Within rev-vdW-DF2//r²SCAN+rVV10, the removal of one surface atom as H2O(g) on initially bare α-MoO3(010), after adsorbing 10.8 HF per nm² (1.29 nm² cell) (remark: not checked against measurements; a rebuilt layer, which a real surface needn't reach; an upper bound; the slab may be too thin) is found to have a ΔE_rem (minimum over sites found, any ligands supplied by the surface) of 0.77 eV. Within harmonic transition-state theory on RPBE//rev-vdW-DF2, *CH3CHO → *CH2CHO + *H over Ru(0001) is found to have a log10 k_f(200 °C) in s⁻¹ of 10.8, a log10 k_f(300 °C) in s⁻¹ of 11.2, a log10 k_f(400 °C) in s⁻¹ of 11.5, a log10 k_b (s⁻¹ per site, unit coverages) at 300 °C of 8.0 and a log₁₀ of the surface reaction probability per collision from the gas phase at 300 °C of -5.4. A Lu vacancy defect (Vac_Lu) in Al2Lu (Fd-3m, no. 227) was studied in r2SCAN, where its relaxation volume in a 96-site supercell equals -3.7 Å³. The reaction O-H* + SiMe3(NHSiMe3) → O-SiMe3* + SiMe3(NH2) (SiMe3(NHSiMe3) = hexamethyldisilazane) on a-HfO2 with an OH site density of 6.7 sites/nm² (slab cell with a surface area of 1.19 nm²) was studied in r²SCAN+rVV10 (remark: not checked against measurements; one patch of a glass that a learned potential made), where its final-state energy with products adsorbed, relative to reactants at infinite separation equals -1.60 eV, its ΔE_r for non-interacting reactants going to non-interacting products equals -0.65 eV and its gaseous product desorption energy equals 0.96 eV. Within ωB97M-V/SMD//B3LYP-D4 with no outer waters, [Al(H2O)6]³⁺(aq) + NO3⁻(aq) ⇌ [Al(NO3)(H2O)5]²⁺(aq) + H2O (ligand, in any protonation state: nitrate) (remark: this method missed its lab check; the method's mean absolute error on like measurements is 8.1 log units) is found to have a base-10 logarithm of the binding constant K at 25 °C of 2.5 and a Δ_rG° at 25 °C of -14.1 kJ/mol. A Cl atom (in Cl3MoO; bonded to Mo; one of 3 alike) of the adsorbed product of the step O-H* + MoOCl4 → O-MoOCl3* + HCl on (101) face of alpha-cristobalite SiO2 carrying 4.9 hydroxyls per square nanometre as single silanols (at a coverage of 0.61/nm²) was studied in PBEsol ΔSCF on r²SCAN+rVV10 geometries (remark: its lab check passed, but had no case like this; the product may have lower forms; less sure, as electrons probably drifted into a level that the hole pulls down), where its Cl 2p3/2 XPS peak position on a binding-energy scale zeroed at the adsorbate-free surface's vacuum level and calibrated with one measured line equals 205.24 eV. Within r2SCAN, an In atom (bonded to 6 O; to 5 O without the defect; 3.85 Å from the defect) at an O vacancy holding one H (charge -1; as H on metal; the missing O was bonded to 1 In and 2 Ga; nearest metals Ga at 1.7 Å, Ga at 1.8 Å, In at 2.5 Å, Ga at 3.4 Å and Zn at 3.4 Å) in non-crystalline InGaZnO4 formed by cooling at 270 kelvin per picosecond (remark: such values missed their lab check, which had only other elements; a learned potential made the glass; metals trap two of the electrons, and in HSE06 such forms are almost never as stable as charge +1; includes a lasting rearrangement of the glass) is found to have a quadrupole coupling constant C_Q of ¹¹⁵In of -44 MHz and an asymmetry parameter η of the electric field gradient tensor of 0.53. An In atom (bonded to 5 O at 2.08 to 2.33 Å) in amorphous indium zinc oxide with an atomic In:Zn ratio of 1:3 (defect-free, melt-quenched sample 3) was studied in r2SCAN (remark: such values missed their lab check, which had only other elements; a learned potential made the glass), where its quadrupole coupling constant C_Q of ¹¹⁵In equals -272 MHz and its asymmetry parameter η of the electric field gradient tensor equals 0.07. CHCCHC adsorbed on Ir(111) was studied in rev-vdW-DF2, where its Bader charge on the adsorbate (net) equals -0.59 e, its adsorption-induced work function shift Δφ for a surface area of 1.03 nm² per adsorbate equals -0.73 eV and its highest harmonic vibrational frequency of the adsorbate equals 3063 cm⁻¹. An O atom (neighbours Ga at 1.85 Å (which has 4 O), Ga at 1.86 Å (3 O), Zn at 2.07 Å (5 O); 3.06 Å from the defect) at an O vacancy (charge +1; the missing O was bonded to 2 Ga and 1 Zn; nearest metals Ga at 1.1 Å, Ga at 2.1 Å, Zn at 2.4 Å, Zn at 3.1 Å and Zn at 3.6 Å) in amorphous InGaZnO_x (In/Ga/Zn molar ratio 1/3/6) was studied in LAK on r²SCAN geometries (remark: a learned potential made the glass; this form is never the stable one in HSE06), where its integrated s spin density within the atom's PAW sphere equals 0.004 electrons and its p-projected spin density integrated over the atomic PAW sphere equals 0.080 electrons. Within r²SCAN + T-matrix and Boltzmann transport, Ba incorporated on the Si sublattice (Ba_Si) in 3C-silicon carbide (1 × 10^20 defects per cm^3, each with charge +2 and 4 unpaired electrons, no phonon scattering by free carriers) (remark: this method missed its lab check on dopants that give free carriers; the defect's scattering is probably a little low; leaves out scattering by the defect's spin or reorientation; may not be converged in the phonon mesh) is found to have a lattice thermal conductivity suppression (1 − κ_L/κ_L,0) at 300 K of 66 % and an extra thermal resistivity at T = 300 K of 3.8 m K/kW. Within transition-state theory on RPBE//r²SCAN+rVV10, the reaction SiH3CH3(g) → SiH2CH3* + H* (dissociative adsorption; SiH2CH3 goes to the Sb atom and H to the Si atom) at the two atoms of one dimer (bare Si and bare Sb) on clean Si(001)-2×1 (2.36 nm² cell) (remark: r2SCAN+rVV10 missed its lab check on barriers) is found to have a log10 of the reaction rate per free site in s⁻¹ from the gas at 1 Torr and 400 °C of -4.1, a log10 of the reaction rate per free site in s⁻¹ from the gas at 1 Torr and 600 °C of -2.7, a log10 of the reaction rate per free site in s⁻¹ from the gas at 1 Torr and 800 °C of -1.7 and a log10 of the reaction rate per free site in s⁻¹ from the gas at 1 Torr and 1000 °C of -1.0.